Calculated properties

r²SCAN predicts that neutral Hᵢ in titanium silicide (TiSi) (Cmmm, orthorhombic) (32-atom cell, Si-rich growth conditions) has a defect formation energy of 0.73 eV.